DFT results

When a film of InSb (110) [F-43m] on InGaSb2 (100) [P-4m2] [zincblende (110)], fit 3 is calculated with r2SCAN+rVV10 with HSE06 band edges (remark: this method missed its lab check), the valence band offset of InSb with respect to InGaSb2 is -0.05 eV and the conduction band offset of InSb with respect to InGaSb2 is -0.07 eV.

When a V3B4 (001) [Immm] contact to CsPbF3 (100) [Pm-3m] is calculated with r2SCAN+rVV10 with HSE06 band edges (remark: this method failed a lab check: a barrier's change between two metals on one substrate), the Schottky barrier height for holes is 1.59 eV.

When GeS (001) [Pnma] on top of ZrS3 (001) [P2_1/m] is calculated with r2SCAN+rVV10, the work of separation is 0.24 J m⁻², the shortest interfacial contact distance is 3.38 Å and the interface dipole Δ is 0.14 eV.

We ran r2SCAN+rVV10 on TiAlN2 (001) [P4/mmm] [rock salt (100)] on top of SrZrO3 (010) [Pnma] (remark: this method failed a lab check: work of separation) and found that its work of separation is 2.84 J m⁻².

When the ZnTe0.875S0.125/ZnTe0.1875Se0.8125 heterojunction, coherently strained to (001)-oriented MgSe is calculated with HSE06+SOC, the conduction band offset of ZnTe0.1875Se0.8125 with respect to ZnTe0.875S0.125 is -0.599 eV, the valence band offset of ZnTe0.875S0.125 with respect to ZnTe0.1875Se0.8125 is 0.464 eV, the theoretical bandgap of ZnTe0.875S0.125 is 1.946 eV and the theoretical bandgap of ZnTe0.1875Se0.8125 is 1.811 eV.

When P21/c Ca3WO6(010) on F-43m ZnSe(110) is calculated with r2SCAN+rVV10, the work of separation is 1.12 J m⁻², the shortest interfacial contact distance is 1.92 Å and the interface dipole Δ is -1.20 eV.

We ran r2SCAN with HSE06 band edges on NbIr3 on a 3C-SiC (110) substrate (remark: this method failed its lab check) and found that its Schottky barrier height for electrons is 0.77 eV and its Schottky barrier height for holes is 1.46 eV.

When P (010) [Cmce] on top of LaAlO3 (110) [Pm-3m] is calculated with r2SCAN+rVV10, the work of separation is 0.41 J m⁻², the shortest interfacial contact distance is 2.77 Å and the interface dipole Δ is -0.02 eV.

We ran r2SCAN+rVV10 with dielectric-dependent hybrid r2SCAN band edges on a film of CdSnAs2 (100) [I-42d] on CdSe (100) [F-43m], fit 3 (remark: not checked against measurements) and found that its valence band offset of CdSnAs2 with respect to CdSe is 0.84 eV and its conduction band offset of CdSnAs2 with respect to CdSe is -0.73 eV.

We ran r2SCAN+rVV10 on YSi2 (001) [I4_1/amd] on top of ZnS (10-10) [P6_3mc] [4H polytype] and found that its shortest interfacial contact distance is 2.51 Å and its interface dipole Δ is -0.62 eV.

When Rh3Se8 on an α-Ga2O3 (0001) substrate is calculated with r2SCAN with HSE06 band edges (remark: this method failed its lab check), the Schottky barrier height for electrons is 2.93 eV and the Schottky barrier height for holes is 1.70 eV.

When Zr3AlN (010) [Cmcm] on top of GaGeTe (0001) [R-3m] is calculated with r2SCAN+rVV10 (remark: this method failed a lab check: work of separation), the work of separation is 1.79 J m⁻².

We ran r2SCAN+rVV10 with HSE06 band edges on a RhTe (10-10) [P6_3/mmc] contact to HfS2 (0001) [P-3m1] (remark: this method failed a lab check: a barrier's change between two metals on one substrate) and found that its Schottky barrier height for electrons is 0.30 eV and its Schottky barrier height for holes is 1.54 eV.

We ran r²SCAN on the crystalline W3HfC4/amorphous HfO2 interface (remark: a learned potential made the glass; this method failed its lab check) and found that its EWF is 3.913 eV.

When TiTc (100) [Pm-3m] on top of PtS (101) [P4_2/mmc] is calculated with r2SCAN+rVV10, the shortest interfacial contact distance is 2.23 Å and the interface dipole Δ is -1.19 eV.

We ran dielectric-dependent PBE0 on amorphous Sc2Ti2O7 on monolayer MoS2 (remark: a learned potential made the glass; this method failed its lab check) and found that its theoretical gate dielectric bandgap is 5.085 eV.

We ran r²SCAN on the Nb3Rh/amorphous SiO2 interface (remark: a learned potential made the glass) and found that its EWF is 4.052 eV and its electrode work function (WF) after interface cleavage is 3.931 eV.

We ran r2SCAN+rVV10 on TaN (10-10) [P-6m2] on top of ZnSnSb2 (100) [I-42d] and found that its shortest interfacial contact distance is 3.03 Å and its interface dipole Δ is 0.99 eV.

When Mg on a SiGe (110) substrate is calculated with r²SCAN, the interfacial energy is 0.50 J m⁻².

When the In3Au/amorphous ZrO2 interface is calculated with r2SCAN with HSE06 band edges (remark: a learned potential made the glass; doubtful), the Schottky barrier height for holes is 3.925 eV.

When a film of SiO2 (100) [I-42d] on TiNiSn (110) [F-43m] is calculated with r2SCAN+rVV10 with HSE06 band edges, the valence band offset of SiO2 with respect to TiNiSn is -4.23 eV and the conduction band offset of SiO2 with respect to TiNiSn is 3.00 eV.

When Pmn21 Cu2HgSiS4(010) on C2/m As2Te3(001) is calculated with r2SCAN+rVV10 with HSE06 band edges, the valence band offset of Cu2HgSiS4 with respect to As2Te3 is -0.92 eV and the conduction band offset of Cu2HgSiS4 with respect to As2Te3 is 0.05 eV.

When single-layer WS2 covered by amorphous Hf0.4Si0.6O2 is calculated with r2SCAN with hybrid band edges (remark: a learned potential made the glass; this method failed its lab check), the conduction band offset (CBO, Hf0.4Si0.6O2 relative to WS2) is 1.982 eV and the valence band offset (VBO, hole barrier) is 3.908 eV.

We ran HSE06+SOC on the Al0.3125In0.6875As/InP0.75As0.25 heterojunction, coherently strained to (001)-oriented InP and found that its conduction band offset of InP0.75As0.25 with respect to Al0.3125In0.6875As is -0.084 eV, its valence band offset of Al0.3125In0.6875As with respect to InP0.75As0.25 is 0.175 eV, its theoretical bandgap of Al0.3125In0.6875As is 1.003 eV and its theoretical bandgap of InP0.75As0.25 is 1.094 eV.